At the DFT (r2SCAN) level, an O atom (bonded to 1 Ga and 2 Zn; to 1 Ga and 3 Zn without the defect; 3.93 Å from the defect) at interstitial H (charge -1; as a hydroxyl; nearest metals Ga at 2.4 Å, Ga at 2.5 Å, Zn at 2.8 Å, Ga at 2.8 Å and Zn at 3.3 Å) in amorphous Ga-Zn oxide (Ga:Zn = 1:2) (remark: such values missed their lab check; a learned potential made the glass; it may ionize in a larger cell; metals trap two of the electrons, and in HSE06 such forms are almost never as stable as charge +1; includes a lasting rearrangement of the glass) shows a nuclear quadrupole coupling constant C_Q of ¹⁷O of 4.53 MHz and an EFG tensor asymmetry of 0.31.
According to HSE06 on r2SCAN geometries, an O atom (neighbours Ga at 1.93 Å (which has 5 O), Ga at 1.99 Å (5 O), In at 2.26 Å (6 O), In at 2.27 Å (6 O); 1.67 Å from the defect) at an O vacancy (charge +2; the missing O was bonded to 3 Ga; nearest metals Ga at 1.6 Å, Ga at 2.1 Å, Ga at 2.7 Å, Ga at 2.7 Å and In at 3.2 Å) in amorphous InGaZnO4 (cooled at 3 K/ps) (remark: such values missed their lab check; a learned potential made the glass; includes a lasting rearrangement of the glass) has a nuclear quadrupole coupling constant C_Q of ¹⁷O of 3.12 MHz and an EFG tensor asymmetry of 0.57.
According to DFT (r2SCAN), an O atom (bonded to 3 In and 1 Zn; 2.97 Å from the defect) at an O vacancy (charge +2; the missing O was bonded to 4 In; nearest metals In at 1.8 Å, In at 2.4 Å, In at 2.9 Å, In at 3.0 Å and Zn at 3.2 Å) in non-crystalline In-Zn oxide of metal composition In:Zn = 5:1 (remark: such values missed their lab check; a learned potential made the glass) has a nuclear quadrupole coupling constant C_Q of ¹⁷O of -2.82 MHz and an EFG tensor asymmetry of 0.51.
At the HSE06 on r2SCAN geometries level, an O atom (bonded to 3 In and 1 Ga; 3.48 Å from the defect) at an O vacancy (charge 0; the missing O was bonded to 1 In and 2 Ga; nearest metals Ga at 1.7 Å, Ga at 2.0 Å, In at 2.4 Å, In at 2.9 Å and Ga at 3.7 Å) in amorphous In-Ga oxide (In:Ga = 2:1) (remark: such values missed their lab check; a learned potential made the glass; it may ionize in a larger cell; the sign means little, as η is near 1) shows a nuclear quadrupole coupling constant C_Q of ¹⁷O of 1.60 MHz.
At the HSE06 on r2SCAN geometries level, an O atom (bonded to 3 Ga; 3.21 Å from the defect) at an O vacancy with one H 4.0 Å away (charge +1; as H on metal; the missing O was bonded to 3 Ga; the metals nearest to the vacant site are Ga at 1.7 Å, Ga at 2.1 Å, Ga at 2.4 Å, Ga at 3.0 Å and Ga at 3.4 Å) in amorphous Ga-Zn oxide (Ga:Zn = 5:1) (remark: such values missed their lab check; a learned potential made the glass; includes a lasting rearrangement of the glass) shows a nuclear quadrupole coupling constant C_Q of ¹⁷O of 4.64 MHz.
At the DFT (r2SCAN) level, an O atom (bonded to 1 In, 1 Ga and 1 Zn; 2.93 Å from the defect) at an O vacancy holding one H (charge +1; as H on metal; the missing O was bonded to 2 In and 1 Ga; nearest metals Ga at 1.8 Å, In at 2.5 Å, In at 2.5 Å, Zn at 3.2 Å and In at 3.6 Å) in amorphous In-Ga-Zn-O (In:Ga:Zn = 5:1:6) (remark: such values missed their lab check; a learned potential made the glass) shows a nuclear quadrupole coupling constant C_Q of ¹⁷O of 4.70 MHz and an EFG tensor asymmetry of 0.53.
At the LAK on r2SCAN geometries level, an O atom (bonded to 3 Ga; 2.86 Å from the defect) at an O vacancy (charge 0; the missing O was bonded to 1 Ga and 3 Zn; nearest metals Ga at 1.6 Å, Zn at 1.7 Å, Zn at 2.6 Å, Zn at 2.8 Å and Ga at 3.2 Å) in non-crystalline Ga-Zn oxide of metal composition Ga:Zn = 1:5 (remark: such values missed their lab check; a learned potential made the glass) shows a nuclear quadrupole coupling constant C_Q of ¹⁷O of 5.24 MHz.
At the DFT (r2SCAN) level, an O atom (bonded to 3 In; 3.21 Å from the defect) at interstitial H (charge -1; as H on metal; nearest metals Ga at 1.6 Å, Ga at 2.9 Å, In at 2.9 Å, In at 3.0 Å and Ga at 3.2 Å) in non-crystalline In-Ga oxide of metal composition In:Ga = 3:1 (remark: such values missed their lab check; a learned potential made the glass; usually not the lowest form at this charge) shows a nuclear quadrupole coupling constant C_Q of ¹⁷O of 5.13 MHz and an EFG tensor asymmetry of 0.40.
At the DFT (r2SCAN) level, an O atom (bonded to 3 In and 1 Zn; 3.72 Å from the defect) at an O vacancy holding one H (charge -1; as H on metal; the missing O was bonded to 1 In and 2 Zn; nearest metals Zn at 1.7 Å, Zn at 1.9 Å, In at 2.3 Å, Ga at 3.3 Å and Ga at 3.7 Å) in amorphous In-Ga-Zn oxide (In:Ga:Zn = 1:2:1) (remark: such values missed their lab check; a learned potential made the glass; metals trap two of the electrons, and in HSE06 such forms are almost never as stable as charge +1) shows a nuclear quadrupole coupling constant C_Q of ¹⁷O of -2.06 MHz and an EFG tensor asymmetry of 0.60.
At the LAK on r2SCAN geometries level, an O atom (bonded to 3 In; 3.16 Å from the defect) at an O vacancy (charge +2; the missing O was bonded to 4 In; nearest metals In at 2.2 Å, In at 2.4 Å, In at 2.5 Å, In at 2.7 Å and In at 3.6 Å) in amorphous In-Ga-Zn-O (In:Ga:Zn = 4:1:1) (remark: such values missed their lab check; a learned potential made the glass) shows a nuclear quadrupole coupling constant C_Q of ¹⁷O of 5.33 MHz.
At the HSE06 on r2SCAN geometries level, an O atom (bonded to 3 Ga; 2.68 Å from the defect) at an O vacancy holding one H (charge +1; as H on metal; the missing O was bonded to 2 Ga and 1 Zn; nearest metals Zn at 1.7 Å, Ga at 1.8 Å, Ga at 3.1 Å, Ga at 3.3 Å and Ga at 3.3 Å) in non-crystalline Ga-Zn oxide of metal composition Ga:Zn = 2:1 (remark: such values missed their lab check; a learned potential made the glass) shows a nuclear quadrupole coupling constant C_Q of ¹⁷O of 6.49 MHz.
According to LAK on r2SCAN geometries, an O atom (bonded to 3 Ga; 3.26 Å from the defect) at an O vacancy with one H 2.6 Å away (charge -1; as H on metal; the missing O was bonded to 4 Ga; the metals nearest to the vacant site are Ga at 1.5 Å, Ga at 1.8 Å, Ga at 2.3 Å, Ga at 2.3 Å and Ga at 3.3 Å) in amorphous-phase Ga2O3 (remark: such values missed their lab check; a learned potential made the glass; metals trap two of the electrons) has a nuclear quadrupole coupling constant C_Q of ¹⁷O of 5.25 MHz.
At the LAK on r2SCAN geometries level, an O atom (bonded to 4 Zn; 2.89 Å from the defect) at an O vacancy (charge +2; the missing O was bonded to 4 Zn; nearest metals Zn at 1.9 Å, Zn at 1.9 Å, Zn at 2.1 Å, Zn at 2.3 Å and Zn at 3.4 Å) in non-crystalline In-Zn oxide of metal composition In:Zn = 1:5 (remark: such values missed their lab check; a learned potential made the glass; includes a lasting rearrangement of the glass) shows a nuclear quadrupole coupling constant C_Q of ¹⁷O of -2.18 MHz.
At the r2SCAN with semicore states level, an O atom (bonded to 2 In and 1 Ga at 1.95 to 2.18 Å) in non-crystalline In-Ga oxide of metal composition In:Ga = 1:1 (quenched, defect-free, sample ID 5) (remark: such values missed their lab check; a learned potential made the glass) shows a nuclear quadrupole coupling constant C_Q of ¹⁷O of 1.88 MHz.
At the LAK on r2SCAN geometries level, an O atom (neighbours Ga at 1.88 Å (which has 4 O), Ga at 1.88 Å (5 O), In at 2.20 Å (5 O); 2.26 Å from the defect) at an O vacancy (charge +2; the missing O was bonded to 2 In and 2 Ga; nearest metals In at 2.0 Å, Ga at 2.3 Å, Ga at 2.4 Å, In at 2.5 Å and In at 3.5 Å) in non-crystalline In-Ga oxide of metal composition In:Ga = 1:2 (remark: such values missed their lab check; a learned potential made the glass) shows a nuclear quadrupole coupling constant C_Q of ¹⁷O of 2.69 MHz and an EFG tensor asymmetry of 0.68.
At the HSE06 on r2SCAN geometries level, an O atom (bonded to 1 In and 2 Ga; 2.17 Å from the defect) at an O vacancy (charge 0; the missing O was bonded to 1 In and 2 Ga; nearest metals Ga at 1.3 Å, Ga at 1.8 Å, In at 2.4 Å, Ga at 3.3 Å and Ga at 3.6 Å) in non-crystalline In-Ga oxide of metal composition In:Ga = 1:5 (remark: such values missed their lab check; a learned potential made the glass) shows a nuclear quadrupole coupling constant C_Q of ¹⁷O of 6.15 MHz.
At the LAK on r2SCAN geometries level, an O atom (bonded to 1 In and 2 Ga; 3.81 Å from the defect) at an O vacancy holding one H (charge +1; as H on metal; the missing O was bonded to 1 In and 2 Ga; nearest metals Ga at 1.6 Å, In at 2.5 Å, Ga at 2.8 Å, Ga at 2.8 Å and In at 3.2 Å) in amorphous In-Ga-Zn-O (In:Ga:Zn = 2:3:1) (remark: such values missed their lab check; a learned potential made the glass; includes a lasting rearrangement of the glass) shows a nuclear quadrupole coupling constant C_Q of ¹⁷O of 5.25 MHz.
At the DFT (r2SCAN) level, an O atom (bonded to 2 Ga and 1 Zn; 3.08 Å from the defect) at interstitial H (charge -1; as a hydroxyl; nearest metals Zn at 2.3 Å, Zn at 2.4 Å, Ga at 2.7 Å, Zn at 2.9 Å and Ga at 3.0 Å) in amorphous In-Ga-Zn oxide (In:Ga:Zn = 2:1:3) (remark: such values missed their lab check; a learned potential made the glass; it may ionize in a larger cell; metals trap two of the electrons, and in HSE06 such forms are almost never as stable as charge +1) shows a nuclear quadrupole coupling constant C_Q of ¹⁷O of 5.40 MHz and an EFG tensor asymmetry of 0.46.
According to LAK on r2SCAN geometries, an O atom (bonded to 4 In at 2.17 to 2.36 Å) in non-crystalline In-Zn oxide of metal composition In:Zn = 2:1 (quenched, defect-free, sample ID 8) (remark: such values missed their lab check; a learned potential made the glass) has a nuclear quadrupole coupling constant C_Q of ¹⁷O of 1.64 MHz.
At the LAK on r2SCAN geometries level, an O atom (bonded to 1 In and 3 Zn; 3.08 Å from the defect) at an O vacancy with one H 2.5 Å away (charge -1; as H on metal; the missing O was bonded to 1 In and 3 Zn; the metals nearest to the vacant site are Zn at 1.5 Å, Zn at 1.7 Å, In at 2.1 Å, Zn at 2.1 Å and Zn at 3.1 Å) in non-crystalline In-Zn oxide of metal composition In:Zn = 1:3 (remark: such values missed their lab check; a learned potential made the glass; it may ionize in a larger cell; metals trap two of the electrons, and in HSE06 such forms are almost never as stable as charge +1) shows a nuclear quadrupole coupling constant C_Q of ¹⁷O of -1.87 MHz.
According to LAK on r2SCAN geometries, an O atom (bonded to 3 In and 1 Ga; 2.82 Å from the defect) at interstitial H (charge -1; as H on metal; nearest metals Ga at 1.5 Å, In at 2.3 Å, Ga at 3.4 Å, Ga at 3.7 Å and Zn at 3.8 Å) in amorphous In-Ga-Zn-O (In:Ga:Zn = 3:2:1) (remark: such values missed their lab check; a learned potential made the glass; usually not the lowest form at this charge; includes a lasting rearrangement of the glass) has a nuclear quadrupole coupling constant C_Q of ¹⁷O of 3.27 MHz.
At the LAK on r2SCAN geometries level, an O atom (bonded to 3 In and 1 Ga; 3.12 Å from the defect) at two interstitial H from a split H2 (charge 0; as one H on metal and a hydroxyl; the metals nearest to either H are In at 1.7 Å, Zn at 2.5 Å, Ga at 2.6 Å, In at 2.6 Å and Ga at 3.0 Å) in amorphous In-Ga-Zn-O (In:Ga:Zn = 2:1:1) (remark: such values missed their lab check; a learned potential made the glass; the structure isn't a minimum in HSE06) shows a nuclear quadrupole coupling constant C_Q of ¹⁷O of 2.71 MHz.
According to LAK on r2SCAN geometries, an O atom (bonded to 3 In; 3.26 Å from the defect) at an O vacancy holding one H (charge +1; as H on metal; the missing O was bonded to 4 In; nearest metals In at 2.1 Å, In at 2.1 Å, In at 2.5 Å, In at 2.9 Å and Zn at 3.7 Å) in amorphous In-Ga-Zn-O (In:Ga:Zn = 10:1:1) (remark: such values missed their lab check; a learned potential made the glass) has a nuclear quadrupole coupling constant C_Q of ¹⁷O of 4.14 MHz.
At the LAK on r2SCAN geometries level, an O atom (bonded to 2 In and 2 Zn; 3.48 Å from the defect) at an O vacancy (charge +2; the missing O was bonded to 1 In and 3 Zn; nearest metals Zn at 1.9 Å, Zn at 2.3 Å, In at 2.3 Å, Zn at 2.6 Å and Zn at 2.9 Å) in amorphous In-Zn oxide (In:Zn = 1:2) (remark: such values missed their lab check; a learned potential made the glass) shows a nuclear quadrupole coupling constant C_Q of ¹⁷O of -1.81 MHz.